Computed values

crystal	space group	method	remark	result
PrCrO4	I41/amd	r²SCAN+U	-	mean atomic spin moment of chromium including its induced spin density 1 μB
LaAu2Al2	I4/mmm	r2SCAN	-	bulk modulus B$_0$ 102 GPa
ScZr$_7$	Immm	r2SCAN	metallic, and in good metals electrons carry most of the heat	B/G ratio 1.79; longitudinal sound velocity v$_L$ 4.95 km/s; transverse sound velocity 2.80 km/s; Debye-averaged speed of sound 3.11 km/s; θ$_{Debye}$ 324 K; κ$_{ph}$,min 0.72 W/mK
Pd8AlGe2	Immm	r2SCAN	-	atomic volume 15.0 Å3/atom